Computed values

| compound | system | functional | remark | result |
|---|---|---|---|---|
| a free-standing (001) film of 6 cation layers cut from tetragonal (P42/nmc) Hf0.5Zr0.5O2 | indexed on a 3.6 × 3.6 × 5.2 Å cell, Hf and Zr in alternate planes, with 4 H2O taken up on each face per 26 Å² cell | r2SCAN on r2SCAN+rVV10 geometries | the same calculation in r2SCAN+rVV10 missed its lab check; the film left that phase as it relaxed, and what it became depends on the search | binding energy per adsorbed H<sub>2</sub>O relative to the pristine film (negative for favorable binding) -1.032 eV |
| a free-standing (111) film of 5 cation layers cut from cubic P-43m ZrO2 | with 1 HF taken up on each face per 45 Å² cell | one-shot HSE06 on r2SCAN+rVV10 orbitals and geometries | not checked against measurements; the film left that phase as it relaxed, and what it became depends on the search; the bare film was held to its symmetry | binding energy per adsorbed HF relative to the pristine film (negative for favorable binding) -2.307 eV |